When TlSr3RhO6 (R-3c) is calculated with DFT-r2SCAN, the electron effective mass m_n* (density of states) is 0.58 m0, the conduction-band effective DOS at 300 K is 1.1e+19 cm^-3, the energy separation between the two lowest conduction bands is 0.78 eV, the effective mass of a hole (m*_h) is 2.9 m0, the hole density-of-states effective mass is 6.5 m0 and the valence band effective density of states N_v at 300 K is 4.2e+20 cm^-3.
We ran r²SCAN+U+rVV10 on CuNi5Br12 (C2/m) and found that its magnetization M is 0.1 μB per atom.
When monoclinic BaMo2TeO9 is calculated with DFT-r2SCAN, the band gap pressure coefficient is -33.6 meV/GPa, the calculated band gap volume deformation potential is 1.87 eV, the calculated derivative of the smallest direct gap with respect to ln V is 1.53 eV and the bulk modulus (K) is 55.5 GPa.
We ran r²SCAN+rVV10 on K2MgU2Se6 (C2/m) and found that its ⟨V_Bader⟩(K) is 22.2 Å3, its ⟨V_Bader⟩(Mg) is 6.5 Å3, its ⟨V_Bader⟩(U) is 20.7 Å3 and its ⟨V_Bader⟩(Se) is 39.0 Å3.
We ran DFT-r2SCAN on Ba3ZnGe2O8 (P-3m1) and found that its E_f is -2.5 eV atom⁻¹.
When Rb2VCl5 (Fmm2) is calculated with r²SCAN+U+rVV10, the ⟨V_Bader⟩(Rb) is 28.1 Å3, the ⟨V_Bader⟩(V) is 10.4 Å3 and the ⟨V_Bader⟩(Cl) is 32.5 Å3.
When Ba6IrP (P-31m) is calculated with r²SCAN+rVV10, the magnetisation μ_0M is 0.021 T and the spin polarization ratio at the Fermi level is -6 %.
When vanadium tetrafluoride (Pmna) is calculated with r²SCAN+U+rVV10, the EFG V_zz (V) is -3.79 ×10²¹ V/m², the η_Q(V) is 0.09, the abs(C_Q) for V is 4.76 MHz and the highest zero-field quadrupole resonance frequency of the V nuclei is 1.02 MHz.